Simulation summary

formula & space group & system & theory & remark & result \\
\hline
AlF2I adsorbed on Al/Ni-terminated NiAl(110) & - & - & r²SCAN+rVV10//rev-vdW-DF2 & the same calculation in rev-vdW-DF2 missed its lab check on binding energies; a bond is so stretched that an adsorbate may be little more than its pieces & ΔG_ads (harmonic approximation, 200 °C, 10 Pa) -1.14 eV; ΔG_ads (harmonic approximation, 300 °C, 10 Pa) -0.88 eV; ΔG_ads (harmonic approximation, 400 °C, 10 Pa) -0.62 eV \\
amorphous In-Zn oxide (In:Zn = 1:2) & - & nearest metal to an H on metal at interstitial H (charge -1) & r²SCAN ΔSCF & not checked against measurements; a learned potential made the glass; some sites may ionize in a larger cell; some sites aren't minima in HSE06; some sites include a lasting rearrangement of the glass; most sites probably have a lower form & 1σ of the Zn 2p CLS (N = 7 sites with Zn as that atom) 0.24 eV \\
Li atom dissolved interstitially in amorphous Si2N2O & - & q = +1, mean over supercells & r²SCAN+rVV10 on r²SCAN geometries & not checked against measurements; a learned potential made the glass; may be too low, as a lower state was found; the guest binds to a flaw of the glass in some cells & energy barrier to migrate 10 Å from the most stable site 1.34 eV \\
InGaZnO4 in the amorphous phase & - & In atom (bonded to 5 O; 3.01 Å from the defect) at an O vacancy (charge 0; the missing O was bonded to 1 In and 2 Ga; nearest metals Ga at 1.9 Å, In at 2.2 Å, Ga at 3.0 Å, In at 3.0 Å and Zn at 3.5 Å) & HSE06 on r²SCAN geometries & such values missed their lab check, which had only other elements; a learned potential made the glass; includes a lasting rearrangement of the glass & ¹¹⁵In NQCC (C_Q) -87 MHz \\
CH2CC on Rh(211) & - & - & r²SCAN+rVV10//rev-vdW-DF2 & the same calculation in rev-vdW-DF2 missed its lab check; the slab's lower magnetic state isn't used & reaction energy of formation from gaseous CH4 and gaseous H2 2.72 eV \\
a free-standing (111) film of 5 cation layers cut from polar orthorhombic (Pca21) ZrO2 & - & polar axis c, with 4 H2O taken up on each face and 1 × (H⁺ taken off on the positive face and H⁺ added on the negative face) per 46 Å² cell & r²SCAN+rVV10 & not checked against measurements & relaxation of the metal-layer spacing d_1,2 compared with the bulk crystal (first layer on the positive side of the polarization) -0.6 %; relaxation of the metal-layer spacing d_2,3 compared with the bulk crystal (first layer on the positive side of the polarization) -0.2 %; relaxation of the metal-layer spacing d_3,4 compared with the bulk crystal (first layer on the positive side of the polarization) -0.1 %; relaxation of the metal-layer spacing d_4,5 compared with the bulk crystal (first layer on the positive side of the polarization) -0.3 % \\
La2O3(0001) (hexagonal, bare surface) & - & reaction La(HCOO)2* + HCOOH(g) → La(HCOO)3* + H* (on O) at a top La atom (originally bonded to 6 O), in-plane supercell area: 1.20 nm2 & rev-vdW-DF2//r²SCAN+rVV10 & not checked against measurements & energy of reaction for ligand uptake -1.87 eV \\
amorphous In-Ga oxide (In:Ga = 1:1) & - & O atom (bonded to 2 In and 1 Ga; 2.99 Å from the defect) at interstitial H (charge +1; as a hydroxyl; nearest metals Ga at 2.5 Å, Ga at 2.6 Å, In at 2.7 Å, In at 3.0 Å and In at 3.0 Å) & HSE06 on r²SCAN geometries & such values missed their lab check; a learned potential made the glass & ¹⁷O quadrupole coupling constant (C_Q) 4.69 MHz \\
the reaction SiH3F* → SiH3* + F* on Si-terminated tetragonal WSi2(112) & - & - & rev-vdW-DF2 & not checked against measurements & surface reaction energy ΔE, each adsorbate in its own cell -1.21 eV \\
HNMe2 adsorbed on amorphous HfO2 with 6.7 F per nm² & - & coverage 0.84 per nm², intact & rev-vdW-DF2//r²SCAN+rVV10 & not checked against measurements; one small patch, and a learned potential made the glass; the surface is metastable, as it has a lower form; a bond of the surface opens & adsorption energy, negative when adsorption is favourable -1.58 eV \\
bare Cu(111) surface & - & reaction HfCp(NMe2)3 → Hf(C5H5)(NMe2)2* + NMe2* (HfCp(NMe2)3 = (cyclopentadienyl)tris(dimethylamido)hafnium) at a full inhibitor layer of pyridine (bound by pyridine → C5H4N* + ½ H2; 4.7 per nm²), 1.48 nm² periodic slab model & r²SCAN+rVV10 & not checked against measurements; a surface atom is drawn up, over an unknown barrier; from a constrained structure, not a true saddle & apparent barrier (transition state vs. separated reactants) 3.18 eV; activation energy from the adsorbed state 3.83 eV; change in transition-state energy on inhibition, inhibited minus uninhibited, most favourable site on each surface 3.95 eV \\
ZnTe & F-43m & Fe on Zn's site & r²SCAN+rVV10 & - & unpaired electron count at charge +1 5; unpaired electron count at charge 0 4; unpaired electron count at charge -1 3; m_loc(Fe), q = +1, PAW-sphere projection 3.61 μ_B; m_loc(Fe), q = 0, PAW-sphere projection 3.38 μ_B; m_loc(Fe), q = -1, PAW-sphere projection 2.76 μ_B \\
non-crystalline In–Ga–Zn oxide with [In]:[Ga]:[Zn] = 1:3:2 & - & 12 O atoms (those within 4 Å of the defect) at an O vacancy (charge +2; the missing O was bonded to 3 Ga; nearest metals Ga at 1.9 Å, Ga at 1.9 Å, Ga at 2.4 Å, Zn at 2.7 Å and Zn at 3.1 Å) & DFT-r2SCAN & not checked against measurements; a learned potential made the glass; without the cell's charged background, about 0.2 eV higher per unit of positive charge & mean initial-state ΔEB(O 1s) relative to the same atoms with no defect 0.52 eV \\
4H-SiC & P63mc & vacancy of Si, in its lowest form at each charge & DD-r²SCAN & not checked against measurements & lowest of the three principal elastic dipole components, charge -1, Fermi level pinned to the VBM (positive = lattice dilation) 2.3 eV; intermediate principal value of the elastic dipole tensor (positive = expansive) for charge state -1, Fermi level at the VBM 2.3 eV; highest elastic dipole principal value for the defect with charge -1, Fermi level at the top of the valence band (expansion positive) 6.2 eV \\
gaseous BHMeCl & - & name: chloro(methyl)borane & B2GP-PLYP-D3(BJ)//ωB97X-D3(BJ) & not checked against measurements; the ion is at best metastable & EA_ad -0.31 eV; E(neutral) − E(anion) at the anion's equilibrium geometry 0.42 eV \\
organosilicate glass (SiCOH) with CH3/Si = 1 (Si22C22O33H66 model) & - & reaction Si-O + H2 → Si-H + H-O of one molecule with one Si-O bond, lowest among the bonds of this kind examined & PBE0-D3(BJ) on r²SCAN+rVV10 geometries & barely checked against measurements; the glass is a bond-switching model; probably about 0.2 eV too low, to judge by coupled cluster on molecules & relative TS energy ΔETS (w.r.t. the gas-phase reactant and guest-free glass) 2.39 eV \\